Calculated properties

At the G0W0 from r2SCAN + r2SCAN relaxation energies level, a Pt dopant on a Si site in zircon (ZrSiO₄) (remark: spin-orbit coupling matters here, and is left out; less sure for a partly filled d or f shell; a charge may not be stable; the host's gap may be too narrow; not converged with the cell's size; not checked against measurements) shows a charge-state transition level (-2/-3) referenced to the VBM of 5.34 eV.
At the G0W0@ωB97X-D3(BJ)//ωB97X-D3(BJ) level, gaseous Se(CF3)2 (name: bis(trifluoromethyl)selenium) (remark: not checked against measurements) shows an ionization energy of occupied level 9, counted from the highest, degenerate levels grouped of 20.2 eV, an ionization energy of occupied level 10, counted from the highest, degenerate levels grouped of 20.9 eV, an ionization energy of occupied level 11, counted from the highest, degenerate levels grouped of 23.0 eV, an ionization energy of occupied level 12, counted from the highest, degenerate levels grouped of 24.1 eV, an ionization energy of occupied level 13, counted from the highest, degenerate levels grouped of 25.8 eV and an ionization energy of occupied level 14, counted from the highest, degenerate levels grouped of 38.9 eV.
According to dielectric-dependent r2SCAN hybrid on r2SCAN geometries, As on Ga's site at the P core of the 90° Shockley partial in GaP in F-43m (Burgers vector 1/6⟨112⟩, line along ⟨110⟩, glide plane (111), core structure: glide set, with the double-period reconstruction, one defect per 15.4 Å of line) (remark: the same calculation in r2SCAN missed its lab check in Si; includes the potential of a charged line, which depends on the cell) has a dislocation binding energy with the Fermi level at the middle of the band gap, positive if attractive, defect charge +1 in the bulk and -2 at the dislocation core of 1.75 eV.
According to DD-r2SCAN, a Nb dopant on a Hf site adjacent to a Si dopant on a Hf site in monoclinic HfO₂ in P2₁/c (total spin moment of 2 μB in the -1 charge state and 1 μB in the -2 charge state, with a metastable structure in the -2 charge state) (remark: from an extrapolated curve; such values missed their lab check) has a Franck–Condon energy EFC in final charge state -2, from the ground-state geometry of initial charge state -1 of 0.78 eV and a S (q = -2, from the q = -1 geometry) of 22.
At the DFT-HSE06 level, B on Si's site next to interstitial H in HfSiO4 in I41/amd (charge -1, spin 1/2, about C1 symmetry, nucleus: H with 1 O at 0.97 Å, part of the defect, 2.1 Å from the atom with the most spin) (remark: this charge is never the stable one) shows a ¹H Fermi contact coupling of -0.02 MHz, a ¹H anisotropic hyperfine constant b (A∥ = a + 2b) of 2.45 MHz and a Voronoi atomic spin population ρ of 0.003 electrons.
According to HISS, Ru on In's site in bixbyite In2O3 in Ia-3 (on the In site with 6 O neighbours at a mean 2.18 Å, net spin 3 μB at charge +2 and 2 μB at charge +1) (remark: from an extrapolated curve; such barriers missed their lab check, and real ones can be far lower) has a classical activation energy for electron capture at charge +2, from the CC diagram of 0.48 eV.
According to RPBE, Mo diffusion along the [1-100] symmetric tilt boundary with a (11-23) boundary plane in hcp Ru (remark: the same calculation in r2SCAN missed its lab check; may depend on the cell's width) has an activation energy in the easiest direction minus the bulk value of -2.41 eV and a ΔQ + E_seg for the direction of lowest activation energy, with ΔQ = Qgb − Q_bulk of -2.71 eV.
According to ωB97M-V/SMD//B3LYP-D4, the second transition state in the aqueous oxidation of the Ge-Ge bond of Ge(OH)2-Ge on an edge of a ten-atom cage cut from germanium and capped with H, as on a (100) face (a cluster model of germanium) by peracetic acid (3 further explicit waters, etchant at 1 mol/L, multistep oxidation; at this point: H transfer) has a WBI of the Ge–Ge bond to the leaving group of 0.93, an IAO atomic charge at the Ge centre of 0.91 e and an intrinsic atomic orbital (IAO) charge of the departing germanium of 0.04 e.
According to DFT-r2SCAN, an O atom (bonded to 3 In and 1 Zn; 2.92 Å from the defect) at an O vacancy holding one H (charge -1; as H on metal; the missing O was bonded to 3 In; nearest metals In at 2.1 Å, In at 2.6 Å, In at 2.6 Å, Ga at 2.6 Å and Ga at 3.1 Å) in amorphous InGaZnO_x (In/Ga/Zn molar ratio 2/1/3) (remark: such values missed their lab check; a learned potential made the glass; the structure isn't a minimum in HSE06; it may ionize in a larger cell; metals trap two of the electrons, and in HSE06 such forms are almost never as stable as charge +1) has a NQCC C_Q for ¹⁷O of 2.86 MHz and an EFG asymmetry parameter η of 0.35.
According to transition-state theory on rev-vdW-DF2//r2SCAN+rVV10, the ligand transfer F* + AlCl(CH3)2 → Cl* + AlF(CH3)2, which hands Cl to a top Zr atom (originally bonded to 5 F and 3 O; already with 1 Cl in place of as many F) on fluorinated monoclinic ZrO₂(-111) surface at a F coverage of 18.0 nm⁻² (1.33 nm^2 surface supercell) (remark: r2SCAN+rVV10 missed its lab check on barriers; a lower path may exist; the products lie above the transition state; the starting surface has a lower form; the surface is metastable, as it has a lower form) has a log10 r (r in s⁻¹ per free site) from the gas phase at 1 Torr, 250 °C of 2.1, a log10 r (r in s⁻¹ per free site) from the gas phase at 1 Torr, 350 °C of 1.6, a log10 of the first-order rate constant in s⁻¹ for reaction of the adsorbed reactant at 150 °C of 2.7, a log10 of the first-order rate constant in s⁻¹ for reaction of the adsorbed reactant at 250 °C of 4.5 and a log10 of the first-order rate constant in s⁻¹ for reaction of the adsorbed reactant at 350 °C of 5.8.
According to r2SCAN on r2SCAN+rVV10 geometries, the adsorbed product of the step MoCl3* → MoCl2* + Cl* (earlier: MoCl5 dissociates at its bond to Cl, then the fragment gives Cl to the face) on pristine cobalt (0001) substrate (coverage = 1.19/nm2) (remark: the product may have lower forms) has a work function of the adsorbate-covered surface of 4.92 eV.
At the harmonic transition-state theory on rev-vdW-DF2 level, the reaction (Cp)* → cyclo[CCHCHCHCH]* + H* on Si-terminated MnP-type RhSi(011) (axes b < a < c) precovered with 12.6 Si per nm² (1.58 nm² cell) (remark: this method missed its lab check on clean surfaces' barriers; the surface itself rearranges; the barrier may be too high, as the path starts above the reactants' lowest state; the search may have missed a lower arrangement of the layer) shows a decadic logarithm of the forward rate coefficient in s⁻¹ at 200 °C of 2.2, a decadic logarithm of the forward rate coefficient in s⁻¹ at 300 °C of 4.3, a decadic logarithm of the forward rate coefficient in s⁻¹ at 400 °C of 5.7 and a log10 kb (s⁻¹ per site, unit coverages) at 300 °C of 1.6.
At the DFT-HSE06 level, Auᵢ diffusion in cubic Y₂O₃ (path: the lowest for long-range travel, charge +1) (remark: not checked against measurements) shows a diffusion energy barrier of 0.67 eV, a migration volume (positive if pressure raises the barrier) of -1.7 Å³, a minimum ∂Em/∂ε_biax over orientations, (001) plane, tensile strain positive of -9 meV/%, a strain derivative of the migration barrier for biaxial strain in the (001) plane (tensile positive), maximum over orientations of 46 meV/%, a lower limit over orientations of the slope of hopping barrier versus tensile strain, uniaxial loading along [110] of -23 meV/% and a largest (most positive) strain coefficient of the migration energy among orientations, under uniaxial tension along [110] of 44 meV/%.
According to DD-PBE0 on r2SCAN geometries, Ta_i in amorphous Si₃N₄ (EF − E_VBM = Eg/2) (remark: not checked against measurements; a learned potential made the glass; the guest binds to a flaw of the glass in some cells) has an energetically favored charge state of 1 e.
At the DD-RSH-CAM level, a P dopant on a Te site in BiSbTe₃ in P2/m (ordered alloy, 2n site with mixed 1 Sb / 2 Bi coordination, mean neighbour distance 3.04 Å) (remark: this method missed its lab check) shows an upper limit of the stable charge-state range of 0.00 e and a lowest value of q among the stable charge states of -1 e.
According to G0W0@ωB97X-D3(BJ)//ωB97X-D3(BJ), gaseous Sr(allyl) (name: (allyl)strontium) (remark: not checked against measurements) has an ionization energy of occupied level 1, counted from the highest, degenerate levels grouped of 5.3 eV, an ionization energy of occupied level 2, counted from the highest, degenerate levels grouped of 7.3 eV, an ionization energy of occupied level 3, counted from the highest, degenerate levels grouped of 11.0 eV, an ionization energy of occupied level 4, counted from the highest, degenerate levels grouped of 12.4 eV, an ionization energy of occupied level 5, counted from the highest, degenerate levels grouped of 12.9 eV and an ionization energy of occupied level 6, counted from the highest, degenerate levels grouped of 14.3 eV.
According to ωB97M-V/SMD//B3LYP-D4, the first transition state for cleavage of the Si-N bond in the silicon nitride cluster model Si(NHSiH₃)₂(NH₂)-NHSiH₃ by aqueous H₂F₃⁻ (3 further explicit waters, etchant at 1 mol/L, associative path; at this point: Si-F forms) has a Wiberg bond index of the Si–N bond to the leaving group of 0.74, an IAO atomic charge at the Si centre of 1.75 e, an intrinsic atomic orbital (IAO) charge of the departing nitrogen of -1.19 e and a WBI(Si–F, forming) of 0.13.
According to DFT-r2SCAN, an O atom (bonded to 1 In and 3 Zn; 3.83 Å from the defect) at interstitial H (charge +1; as a hydroxyl; nearest metals Zn at 2.3 Å, Zn at 2.4 Å, Ga at 2.5 Å, Zn at 2.6 Å and Ga at 2.7 Å) in amorphous InGaZnO_x (In/Ga/Zn molar ratio 1/3/6) (remark: such values missed their lab check; a learned potential made the glass; the sign means little, as η is near 1) has a NQCC C_Q for ¹⁷O of -2.89 MHz and an EFG asymmetry parameter η of 0.90.
At the r2SCAN ΔSCF level, an In-on-P antisite in zinc-blende InP (charge +4, atom: P with 5 In at 2.56 to 2.88 Å, 2.9 Å from the defect) (remark: such values missed their lab check, which had only other elements; one k-point can split like atoms by about 0.3 eV) shows a P 2p core-level shift relative to the perfect crystal of 1.16 eV, a P 2p initial-state CLS vs. defect-free bulk of 1.29 eV and a core-hole screening component of the phosphorus 2p XPS chemical shift vs. the defect-free crystal of -0.13 eV.
At the ωB97X-D3(BJ) level, the gas-phase proton-transfer reaction SnCl₂ + PH₃ → Sn(PH₂)Cl + HCl shows a S(TS) − S(separated reactants) at 298 K and 1 bar on the singlet spin surface of -143.1 J/(mol K) and a ΔZPVE from the separated reactants to the singlet TS of -3.5 kJ mol⁻¹.
According to rev-vdW-DF2//r2SCAN+rVV10, the reaction ZrCl3* + F* → Zr vacancy + ZrFCl3(g) at a top Zr atom (originally bonded to 6 F; already out on the surface, 6.4 Å from its lattice site) on fluorinated monoclinic ZrO₂(-111) surface at a F coverage of 18.0 nm⁻² (rebuilt surface structure, A_cell = 1.33 nm²) (remark: not checked against measurements; the surface has many rebuilt forms, and lower ones may exist; the surface is metastable, as it has a lower form) has a desorption energy of the volatile etch product of 1.90 eV.
According to DFT-r2SCAN, N on Si's site at the Si core of the basal 90° Shockley partial in SiC in P63mc (4H polytype, Burgers vector 1/3⟨1-100⟩, line along ⟨11-20⟩, glide plane (0001), core structure: glide set, with the double-period reconstruction, one defect per 12.3 Å of line) (remark: this method missed its lab check in Si) has a dislocation binding energy with the Fermi level at the middle of the band gap, positive if attractive, defect charge +1 in the bulk and 0 at the dislocation core of 3.40 eV, a binding energy to the dislocation in charge state +1 (positive = attractive) of 2.90 eV, a binding energy to the dislocation in charge state 0 (positive = attractive) of 3.43 eV and a binding energy to the dislocation in charge state -1 (positive = attractive) of 3.66 eV.
At the DFT-PBEsol level, the band of the O-H stretch of weakly hydrogen-bonded OH bonded to Si (the higher in wavenumber of 2 such; 2 modes per cell) at the reacting site before the step O-H* + GaMe3 → O-GaMe2* + CH4 on Q³ α-cristobalite SiO₂(101) surface (4.9 SiOH nm⁻²) (supercell cross-section 1.6 nm²) (remark: such values missed their lab check in r2SCAN+rVV10) shows an intensity-weighted mean harmonic frequency of 3588 cm⁻¹.
According to DFT-PBEsol, a 3-atom Re cluster on bare WC(0001), ending in W (lowest form found, unreacted with the surface) (remark: the same calculation in r2SCAN+rVV10 missed its lab check) has an Eb = [n E_adatom/slab − E_cluster/slab − (n − 1) E_slab]/n of 0.21 eV, a single-atom removal energy, referenced to an isolated adatom on the surface of 0.64 eV, a ΔE per atom relative to bulk metal of 1.50 eV and an E_bind per atom, free-atom reference (positive = stable) of 7.28 eV.